DFT results

According to DFT-r2SCAN, IrPtRh4Ni2Al8 (Imm2) (-4.5% uniaxial strain along [001]) has a lattice constant a of 6.367 Å, a lattice constant b of 8.122 Å, a lattice constant c of 8.119 Å, a density of 8.956 g/cm³, a mean distance to the nearest neighbour of 2.548 Å and a shortest distance from Ir to its first shell of neighbours of 2.522 Å.
At the r2SCAN+rVV10 level, CoCu11 (C2/m, monoclinic) (+4.5% biaxial strain parallel to (010)) shows a net moment of 0.16 μB/atom.
According to DFT-r2SCAN, LiVPtCd (F-43m, cubic) has a mean electron mass of 0.44 m_e.
At the DFT-PBEsol level, VAg (P2_1/m, monoclinic) shows a mean distance from the Ag site to its 12 nearest neighbours of 2.819 Å.
According to HSE06+D3, Sb2Ga2SSe5 (Cm, monoclinic) (ε_[001] = -1.5%, uniaxial) has a calculated band gap of 0.65 eV.
At the DFT-PBEsol level, ScHf2Fe9 (R-3m) (-3% uniaxial strain along [0001]) shows a net moment of 1.04 μB/atom.
According to GW (G₀W₀@r2SCAN), TlCu3Se2 (C2/m) has a calculated band gap of 0.35 eV.
According to RS-DDH, CsTaCl6 (F-43m, cubic) has a calculated band gap of 6.00 eV.
At the DFT-r2SCAN level, Hf2GaC (R3m, rhombohedral) shows an elastic Debye temperature of 397.6 K.
According to PET-OMat-S (machine-learned potential), Zr5Cu2Al (I4/mmm, tetragonal) has a volume of 19.1 Å³/atom.
According to SevenNet-l3i5 (machine-learned potential), RhCo3Ag3Cu (P-4m2, tetragonal) has a volume of 14.2 Å³/atom.
At the MS1 level, LaAuZnAs2 (P3m1, trigonal) shows a density of states within about 0.2 eV of the Fermi level of 0.059 states/eV per atom.